First-principles data

bare bixbyite In2O3(111), surface In atom (bonded to 5 O, and to O of the adsorbate; 1.0 Å below the adsorbate-free surface's top heavy atom; one of 3 alike) beside reacted H2O2 (split into HO2 (on In) and H (on O)), coverage 0.56 per nm² by PBEsol ΔSCF on r2SCAN+rVV10 geometries (remark: its calibration, in a metal, may not carry over; other products may be lower) → BE(In 3d5/2) relative to E_vac of the surface prior to adsorption (single-line experimental calibration) 449.49 eV